formula  symmetry  case  theory  remark  net spin moment [μ_B/atom]
MgMoF6  C2/m  -  r2SCAN+D3(BJ)+SOC  -  0.2
(10$\bar{1}$0)-oriented Co$_2$Ni$_2$Cu surface  P$\bar{3}$m1, No. 164  thickness t = 6.4 Å  optPBE-vdW  -  0.9
Mn$_2$Fe$_4$CoPd$_5$  Pmm2, No. 25  -  HSE03  not the ground state  2.0
KMnSbI6  P312  (11-20) surface, 11.3 Å film  HISS  -  0.6
ZnCdMnNbO$_6$  P1, No. 1  -  HSE06  -  0.4
CeGaO3  Pnma  -  optPBE-vdW  -  0.2
(11$\bar{2}$0)-oriented WCo surface  R$\bar{3}$m, No. 166  thickness t = 5.4 Å  GGA-PBEsol  -  0.2
FeCoNi  Pnma  (001) surface, 7.4 Å film  GGA-PBEsol  -  1.7